Calculated properties

Within r2SCAN meta-GGA, Ba2AuAl4Ge3 in P-4m2 is found to have a color coordinate L* of 79, a CIELAB red-green coordinate a* of -1, a color parameter b* of 0.00 and a CIE 1976 a,b chroma of 1.

CaCoSi2 in P21/m, #11 was studied in r2SCAN meta-GGA, where its color coordinate L* equals 73, its CIELAB red-green coordinate a* equals 0.00, its color parameter b* equals 5 and its CIE 1976 a,b chroma equals 5.

La4SiSbSe2 in P2/m was studied in r2SCAN+rVV10, where its color coordinate L* equals 62, its CIELAB red-green coordinate a* equals -1, its color parameter b* equals -4 and its CIE 1976 a,b chroma equals 4.

Sc3HfIr2 in Pmc21, #26 was studied in r2SCAN meta-GGA, where its color coordinate L* equals 74, its CIELAB red-green coordinate a* equals 3, its color parameter b* equals 2 and its CIE 1976 a,b chroma equals 4.

Within r2SCAN meta-GGA, Pd2PtCu5 in I4/mmm is found to have a color coordinate L* of 83, a CIELAB red-green coordinate a* of 1, a color parameter b* of 5 and a CIE 1976 a,b chroma of 5.

Sc2Cu2Ga in P4/mbm, #127 was studied in r2SCAN meta-GGA, where its color coordinate L* equals 76, its CIELAB red-green coordinate a* equals 2, its color parameter b* equals 0.00 and its CIE 1976 a,b chroma equals 2.

Within r2SCAN meta-GGA, HfZr5Ru6 in Immm is found to have a color coordinate L* of 76, a CIELAB red-green coordinate a* of 2, a color parameter b* of 2 and a CIE 1976 a,b chroma of 3.

Within r2SCAN+rVV10, La6NTe5 in C2/m, #12 is found to have a color coordinate L* of 51, a CIELAB red-green coordinate a* of -3, a color parameter b* of -11 and a CIE 1976 a,b chroma of 12.

Mg4PtSi2 in R-3m, #166 was studied in r2SCAN meta-GGA, where its color coordinate L* equals 69, its CIELAB red-green coordinate a* equals -2, its color parameter b* equals -6 and its CIE 1976 a,b chroma equals 7.

Within r2SCAN meta-GGA, Sm2CdGe2 in P4/mbm, #127 is found to have a color coordinate L* of 76, a CIELAB red-green coordinate a* of 0.00, a color parameter b* of 0.00 and a CIE 1976 a,b chroma of 0.00.

La2Pd4AgSi3 in P-4m2, #115 was studied in r2SCAN meta-GGA, where its color coordinate L* equals 74, its CIELAB red-green coordinate a* equals 0.00, its color parameter b* equals 4 and its CIE 1976 a,b chroma equals 4.

Within r2SCAN meta-GGA, Mn2GaAl in Pmmm, #47 is found to have a color coordinate L* of 74, a CIELAB red-green coordinate a* of 1, a color parameter b* of 1 and a CIE 1976 a,b chroma of 2.

MgGa in P4/mmm, #123 was studied in r2SCAN meta-GGA, where its color coordinate L* equals 88, its CIELAB red-green coordinate a* equals 8, its color parameter b* equals -3 and its CIE 1976 a,b chroma equals 8.

La3YIn2 in Pmc21, #26 was studied in r2SCAN meta-GGA, where its color coordinate L* equals 81, its CIELAB red-green coordinate a* equals 0.00, its color parameter b* equals 4 and its CIE 1976 a,b chroma equals 4.

CaPdBi in Pnma was studied in r2SCAN meta-GGA, where its color coordinate L* equals 68, its CIELAB red-green coordinate a* equals -3, its color parameter b* equals -5 and its CIE 1976 a,b chroma equals 6.

Within r2SCAN meta-GGA, TiMo3 in Immm, #71 is found to have a color coordinate L* of 83, a CIELAB red-green coordinate a* of 1, a color parameter b* of 2 and a CIE 1976 a,b chroma of 2.

Within r2SCAN meta-GGA, Sc3PdGa5 in P-62m, #189 is found to have a color coordinate L* of 79, a CIELAB red-green coordinate a* of 2, a color parameter b* of 2 and a CIE 1976 a,b chroma of 2.

Within r2SCAN meta-GGA, Sc2AgIn3 in Pmm2, #25 is found to have a color coordinate L* of 77, a CIELAB red-green coordinate a* of 1, a color parameter b* of 5 and a CIE 1976 a,b chroma of 5.

Ca6IrAu in P-31c, #163 was studied in r2SCAN meta-GGA, where its color coordinate L* equals 81, its CIELAB red-green coordinate a* equals 1, its color parameter b* equals 6 and its CIE 1976 a,b chroma equals 6.

SrPt4Ga6 in P-6m2, #187 was studied in r2SCAN meta-GGA, where its color coordinate L* equals 85, its CIELAB red-green coordinate a* equals 0.00, its color parameter b* equals 11 and its CIE 1976 a,b chroma equals 11.

HfZr3Ni2 in Fmm2, #42 was studied in r2SCAN meta-GGA, where its color coordinate L* equals 82, its CIELAB red-green coordinate a* equals 0.00, its color parameter b* equals 6 and its CIE 1976 a,b chroma equals 6.

Within r2SCAN meta-GGA, Sr2Au4SnSi3 in P-4m2, #115 is found to have a color coordinate L* of 73, a CIELAB red-green coordinate a* of 5, a color parameter b* of 0.00 and a CIE 1976 a,b chroma of 5.

Within r2SCAN meta-GGA, La5Ru2Ir in I4/mcm, #140 is found to have a color coordinate L* of 82, a CIELAB red-green coordinate a* of -2, a color parameter b* of 3 and a CIE 1976 a,b chroma of 3.

Pr2Ru3Ge5 in Ibam, #72 was studied in r2SCAN meta-GGA, where its color coordinate L* equals 73, its CIELAB red-green coordinate a* equals 0.00, its color parameter b* equals 4 and its CIE 1976 a,b chroma equals 4.

Within r2SCAN meta-GGA, La3Mg4Cu4 in Immm, #71 is found to have a color coordinate L* of 85, a CIELAB red-green coordinate a* of -1, a color parameter b* of 6 and a CIE 1976 a,b chroma of 6.

Within r2SCAN meta-GGA, Ca5Ag4Al in P4/mmm is found to have a color coordinate L* of 80, a CIELAB red-green coordinate a* of 3, a color parameter b* of 9 and a CIE 1976 a,b chroma of 10.

Ta2PtCu in Pmm2, #25 was studied in r2SCAN meta-GGA, where its color coordinate L* equals 76, its CIELAB red-green coordinate a* equals 2, its color parameter b* equals -2 and its CIE 1976 a,b chroma equals 3.

LaRhAu2 in I4/mmm, #139 was studied in r2SCAN meta-GGA, where its color coordinate L* equals 77, its CIELAB red-green coordinate a* equals 3, its color parameter b* equals 2 and its CIE 1976 a,b chroma equals 3.

Within r2SCAN meta-GGA, MoPd6Pt2 in C2/m, #12 is found to have a color coordinate L* of 89, a CIELAB red-green coordinate a* of 0.00, a color parameter b* of 1 and a CIE 1976 a,b chroma of 1.

YAlGe in I4/mmm, #139 was studied in r2SCAN meta-GGA, where its color coordinate L* equals 76, its CIELAB red-green coordinate a* equals 3, its color parameter b* equals 1 and its CIE 1976 a,b chroma equals 3.

La2NiAl6Si4 in R-3m was studied in r2SCAN meta-GGA, where its color coordinate L* equals 74, its CIELAB red-green coordinate a* equals 2, its color parameter b* equals -1 and its CIE 1976 a,b chroma equals 3.

SrLaIn4 in F-43m was studied in r2SCAN meta-GGA, where its color coordinate L* equals 79, its CIELAB red-green coordinate a* equals 1, its color parameter b* equals -4 and its CIE 1976 a,b chroma equals 4.